Formula	Space group	System	Method	r2SCAN e-ph coupling parameter λ (incl. SOC correction, if any)
tetragonal Pd7InAs2	I4/mmm	-	linear response in r2SCAN	0.35
tetragonal dinickel boride	I4/mcm	-	linear response in r2SCAN	0.21
NiSi2	Fm-3m	-	linear response in r2SCAN	0.27
shandite-type Rh3In2S2	-	-	linear response in r2SCAN	0.44
LaPd	Cmcm	-	linear response in r2SCAN	0.45
Zr3Ru4In	Im-3m	spin-orbit: if heavy	linear response in r2SCAN	0.15
orthorhombic Tb2Ni2In	Cmmm	-	linear response in r2SCAN	0.31
TbPdCu4	F-43m	-	linear response in r2SCAN	0.37